Simulation summary

According to r2SCAN, rhombohedral LuAl2CNO in R-3m has a direction-averaged hole mass mh (harmonic mean) of 0.441 m_0.

According to RPA@r²SCAN, rhombohedral Fe3N2 in R-3c (remark: doubtful: it includes the strain energy of another functional's geometry) has a heat of formation of 0.22 eV per atom.

At the PET-MAD-S 1.6 (machine-learned potential) level, Ta4SnC2Se in P-6m2 shows a heat of formation of -0.56 eV per atom.

According to MACE-MPA-0 (machine-learned potential), CoNi7Si2 in I4/mmm (remark: not the ground state) has a bulk elastic modulus of 176 GPa.

According to evGW0@r²SCAN, rhombohedral BaLi4Sb2 in R-3m (+6.75% [0001]/[11-20] shear strain) has a calculated bandgap of 1.13 eV.

At the PET-MAD-S 1.6 (machine-learned potential) level, triclinic AgAu5In4Sb4 in P-1 shows an atomic volume of 24.2 A^3/atom.

At the PET-OMat-S (machine-learned potential) level, hexagonal MgTa2B6 in P6/mmm shows a polycrystalline shear modulus in the Voigt-Reuss-Hill approximation of 200.6 GPa, an isotropic Young's modulus in the Voigt–Reuss–Hill (VRH) scheme of 472.9 GPa, a C11 of 551.5 GPa, a C12 of 80.60 GPa, a C13 of 142.8 GPa and a C33 of 386.1 GPa.

At the PET-OMat-S (machine-learned potential) level, rhombohedral Fe7Re6 in R-3m shows a bulk elastic modulus of 258 GPa.

At the r2SCAN level, LaCo in P63/mmc (+1% biaxial strain in the (0001) plane, other dimensions held) shows a density of electronic states g(E) within roughly 0.2 eV on either side of the Fermi level of 0.604 states/eV per atom, an average vF of 4.307 10⁵ m/s, a DOS spin polarization near EF of 17.13 % and a maximum site-projected spin moment of 1.242 Bohr magnetons.

At the MACE-MPA-0 (machine-learned potential) level, trigonal CaMgCu2P2 in P-3m1 shows a heat of formation of -0.64 eV per atom.

According to DSH, trigonal SrMgZnF6 in P312 ((0001) biaxial strain, ε = -0.5%) has a calculated bandgap of 11.88 eV.

According to PBEsol+SOC, triclinic C14H16Cu2N8S4 in P-1 (under 1.5 GPa) has a magnetic moment per atom of 0.05 μ_B/atom.